Computed values

1. EI fragmentation SrF + e⁻ → F⁺ + Sr + 2e⁻ in the gas phase: B2GP-PLYP-D3(BJ)//ωB97X-D3(BJ) (remark: not checked against measurements) thermochemical onset at 0 K 22.85 eV
2. the gas-phase dissociation IrCp(N2) → Ir(N2) + Cp: PBE0-D3(BJ)//ωB97X-D3(BJ) (remark: not checked against measurements) BDE at 0 K 3.55 eV
3. polar Pca2₁ HfO2 containing Ca on 3.12% of cation sites together with compensating O-site vacancies on 1.56% of O sites, fully relaxed Hf31CaO63 supercell, one special quasi-random structure: GGA-PBEsol (remark: not checked against measurements) orientationally averaged ε∞ 5.07
4. H2O/Si0.5Ge0.5(100) adsorption system, clean p(2×2) substrate with buckled dimers, molecular adsorption, coverage 0.82 nm⁻²: RPA@PBEsol//r2SCAN+rVV10 (remark: this method missed its lab check; one random arrangement of the alloy) binding energy to the surface (negative if bound) -0.70 eV
5. HCN adsorbed on Al-terminated RuAl(100): rev-vdW-DF2 shortest C–Al bond length between adsorbate and surface 1.99 Å, shortest C–Ru bond length between adsorbate and surface 2.33 Å, shortest H–Al bond length between adsorbate and surface 2.01 Å, shortest N–Al bond length between adsorbate and surface 1.92 Å, shortest N–Ru bond length between adsorbate and surface 2.29 Å, r(C–H) within the adsorbate 1.14 Å
6. copper (Cu) (space group Fm-3m), tungsten substitutional (W_{Cu}), supercell size: 108 sites: r²SCAN atomic magnetic moment of tungsten 0.00 Bohr magnetons
7. gaseous CuCl(NH3)⁺, doublet, cation of: amminechlorocopper: ωB97X-D3(BJ) Cu–Cl distance 2.046 Å, Cu–N distance 1.959 Å, ∠Cl–Cu–N 161 deg
8. 4H-silicon carbide, lithium interstitial (Li_{i}), dopant-favourable growth limit, μ_Li − μ_Li(elemental) = -0.17 eV: r2SCAN with HSE06 band edges + a hydrogenic model with r2SCAN's band mass (remark: a lower state may be missing; not checked against measurements) formation energy at the VBM for charge state 0 2.90 eV
9. Ta atom occupying an W site in amorphous WN, averaged over the different sites: RPBE on r2SCAN geometries (remark: not checked against measurements; a learned potential made the glass) substitution energy relative to bulk Ta and bulk W -1.41 eV
10. α-SiO2(0001) (quartz) bearing 9.7 geminal Si-OH groups per nm², ordered monolayer of the aminosilane C15H35NSi (O-H* + R-SiMe2(NMe2) → O-SiMe2R* + HNMe2, R = undecyl), 2.44 molecules per square nanometre, with 2 in the computational cell: rev-vdW-DF2 (remark: this kind of calculation missed its lab check) coating thickness t (highest atom of the surface before coating to highest atom of the monolayer, H ignored) 9.4 Å
11. PH3 on the (111) surface of rhodium: detailed balance with unit sticking on optB88-vdW//rev-vdW-DF2 (remark: the same calculation in rev-vdW-DF2 missed its lab check on binding energies) log10 k_des (s⁻¹) at 200 °C -1.6, log10 k_des (s⁻¹) at 300 °C 1.3, log10 k_des (s⁻¹) at 400 °C 3.3
12. GaAs (F-43m) at 6.25% Ge occupancy of the Ga site (1.4×10²¹ Ge atoms per cm³), periodic neutral impurities, r2SCAN lattice of the undoped host, spin-orbit coupling neglected: HSE06 on r2SCAN geometries (remark: this method missed its lab check; the sampled k-points may miss some valleys) blue shift of the absorption edge of the undoped host at the same electron concentration in jellium 0.875 eV, optical mass m_opt with the donors replaced by host atoms and jellium at the same free-electron count 0.233 mₑ, unscreened plasma energy ħω_p of the undoped host at the same electron density in jellium 2.85 eV
13. amorphous In-Ga-Zn-O (In:Ga:Zn = 2:3:1), In atom (bonded to 5 O and 1 H; to 6 O without the defect; 1.89 Å from the defect) at an O vacancy holding one H (charge +1; as H on metal; the missing O was bonded to 2 In and 1 Ga; nearest metals Ga at 1.7 Å, In at 2.1 Å, In at 3.3 Å, In at 3.5 Å and Ga at 3.6 Å): r²SCAN (remark: such values missed their lab check, which had only other elements; a learned potential made the glass) C_Q (e²qQ/h) of ¹¹⁵In -189 MHz, quadrupole asymmetry parameter η 0.18
14. Hf in place of one Ru atom 2.2 Å below the Ru/Si-terminated CsCl-type RuSi(110) surface: rev-vdW-DF2 (remark: this method missed its lab check on pure metals) Hf_Ru defect formation energy with chemical potentials from solid Hf and solid Ru 0.80 eV, energy change on moving the impurity to this site from an equivalent site 4.2 Å below the surface -0.78 eV
15. gaseous Pt(CO)4: PBE0-D3(BJ) r(Pt-C) between the central atom and the ligand 1.951 Å, intrinsic atomic orbital (IAO) charge of the central Pt atom 0.85 e, Bader partial charge on the Pt centre 0.33 e
16. an isolated pair of neutral Al and Ga atoms, lowest electronic state found, classical scattering by the repulsive part of the potential, by centre-of-mass energy: scalar-relativistic CCSD(T) (remark: not checked against measurements) momentum-transfer cross section at 100 eV 3.03 Å², momentum-transfer cross section at 300 eV 1.78 Å², momentum-transfer cross section at 1000 eV 0.884 Å², momentum-transfer cross section at 3000 eV 0.407 Å²
17. a Si dangling bond (backed by two Si and one O) near the interface of HfO2 on Si(001), 0.6 Å into the Si from interface 2, the lower (001) face of Si against HfO2, total charge +1, reaction: Si-H + H in a bond of the channel → bare Si + H2: r²SCAN (remark: one path at one site in one model; only H's modes are counted; the same calculation in HSE06 missed its lab check) ZPE correction to Ea,fwd with ordinary hydrogen (protium) -0.086 eV, zero-point vibrational energy (ZPVE) correction to the forward barrier height, deuterium case -0.061 eV, zero-point vibrational energy correction to the reverse activation barrier, ordinary hydrogen (¹H) -0.026 eV, zero-point contribution to the barrier of the back reaction with deuterium -0.018 eV, ZPE(final state) − ZPE(initial state), H isotope -0.060 eV, zero-point vibrational energy (ZPVE) correction to the energy of reaction, deuterium case -0.042 eV
18. Ru–Au pair (neutral atoms, isolated), lowest state found, referenced to the free atoms: scalar-relativistic MP2 (remark: not checked against measurements) two-body interaction energy at 0.4 Å separation 7866.4 eV, two-body interaction energy at 1 Å separation 262.5 eV, two-body interaction energy at 1.1 Å separation 163.3 eV, two-body interaction energy at 1.2 Å separation 103.2 eV, two-body interaction energy at 1.3 Å separation 65.77 eV, two-body interaction energy at 1.4 Å separation 41.55 eV
19. a-HfO2 on a-SiO2, Hf atom (bonded to 1 H at 1.96 Å and 6 O at 2.00 to 2.42 Å; bonded to the added H; 0.4 Å into the amorphous HfO2 from the interface) at interstitial H (charge -1; 0.9 Å into the amorphous SiO2 from the interface) in a stack: HSE06 ΔSCF (remark: atoms' shifts narrowly missed their lab check; one small model of the interface; the frozen core made Hf's shifts 21% too large in test molecules; not converged with the cell's size) defect-induced shift in the Hf 4f binding energy of the same atom -0.48 eV
20. the gas-phase dissociative ionization e⁻ + RhI → Rh + I⁺ + 2 e⁻: B2GP-PLYP-D3(BJ)//ωB97X-D3(BJ) (remark: not checked against measurements; includes a large, rough spin-orbit shift; a ground state's spin is unsure; an atom's spin-orbit lowering may be too small) thermochemical onset at 0 K 12.91 eV
21. B adsorbed on free-standing single-layer 2H-WS2: HSE (remark: the same atoms are lower as another defect; such sites, shapes and spins missed their lab check) height of boron above the surface atomic plane of the 2D layer (charge state +1) 0.46 Å, net atomic charge of B from Bader analysis, charge state +1 1.07 e, total magnetic moment (spin only) in charge state 0 1 Bohr magnetons, separation between the B atom and its closest neighbour, S, for q = 0 1.84 Å, height of boron above the surface atomic plane of the 2D layer (charge state 0) 0.04 Å, net atomic charge of B from Bader analysis, charge state 0 1.09 e
22. [GeCl4(OH)(H2O)]⁻(aq), octahedral, S = 0: B3LYP-D4/C-PCM with 12 explicit outer waters mean bond length ⟨Ge–Cl⟩ 2.343 Å, mean Ge–O(hydroxido) bond length 1.847 Å, mean bond length ⟨Ge–Ow⟩ 1.953 Å, number of H-bonds donated to outer-shell waters 2, number of H-bonds accepted by the solute from the outer waters 6
23. gaseous Al(NHSi(NH2)3)(CH3CH(CH3)O)(CH3): ωB97X-D3(BJ) magnitude of the dipole moment 4.54 D
24. gas-phase reaction InCl2(acac) → InCl2 + acac, acac: acetylacetonato: a collision-limit estimate on ωB97M-V//PBE0-D3(BJ) (remark: not checked against measurements) upper limit of log10 k∞ (k∞ in s⁻¹) at 200 °C -19.5, upper limit of log10 k∞ (k∞ in s⁻¹) at 300 °C -12.5, upper limit of log10 k∞ (k∞ in s⁻¹) at 400 °C -7.5
25. gas-phase dissociative ionization e⁻ + IrMeCl2 → IrMeCl⁺ + Cl + 2 e⁻: r2SCAN-D4//ωB97X-D3(BJ) (remark: not checked against measurements) thermochemical onset at 0 K 12.34 eV
26. InGaZnO4 (R3m) with W on 11.1% of the Zn sites (1.4×10²¹ cm⁻³), crystal with Ga and Zn in separate layers, periodic array of neutral dopants, at the undoped r2SCAN lattice, site symmetry m, no spin-orbit coupling: TASK on r2SCAN geometries (remark: the same calculation in HSE06 missed its lab check) EF − EV 4.494 eV, energy upshift ΔE of the fundamental absorption edge 1.824 eV, m*e,opt 0.637 mₑ, plasma energy Ep without background dielectric screening 2.43 eV
27. gas-phase reaction InCl2(NHiPr) → InHCl2 + HN=CMe2: transition-state theory on r2SCAN-D4//PBE0-D3(BJ) (remark: not checked against measurements) log10 of the high-pressure-limit rate constant in s⁻¹ at 200 °C -0.8, log10 of the high-pressure-limit rate constant in s⁻¹ at 300 °C 1.7, log10 of the high-pressure-limit rate constant in s⁻¹ at 400 °C 3.4
28. H/Si(100)-(2×1) at one H per dimer atom, reaction HfCp2Me2 → Hf(C5H5)2Me* + Me* (opening one of the surface's Si-Si bonds; HfCp2Me2 = bis(cyclopentadienyl)dimethylhafnium), 1.18 nm² surface unit cell: r2SCAN+rVV10 (remark: this method missed its lab check on barriers; a lower path may exist) ETS − EIS, with the adsorbed state as initial state (IS) 2.06 eV, apparent activation energy relative to the separated reactants 1.54 eV
29. planar-constrained hexagonal h-GaN with 33.3% of the cations replaced by Sc, +3% biaxial strain relative to the wurtzite phase's (0001) plane, one Ga32Sc16N48 SQS cell: r2SCAN+rVV10 cell volume normalized per cation site 23.14 Å3, c/a ratio 1.362, mean in-plane stress (tensile positive) -5.9 GPa
30. anatase cell of 16 TiO2 units in which zinc replaces 1 of the titanium atoms and 1 oxygen atom is missing, lowest-energy configuration found, zero stress, space group Pm: GGA-PBEsol (remark: not checked against measurements) lowest Γ-point optical phonon frequency (47-atom cell, no LO-TO splitting) 53 cm⁻¹, max. optical phonon freq. at Γ (47-atom cell, no NAC) 934 cm⁻¹
31. Al3Hf4 (space group P6/mmm), structure optimized with r2SCAN: HSE vF (Fermi-surface average) 6.47 ×10⁵ m/s
32. Ag⁻ + N2 channel in DEA to Ag(N2) in the gas phase: CCSD(T)//ωB97X-D3(BJ) (remark: not checked against measurements) thermochemical onset at 0 K -1.27 eV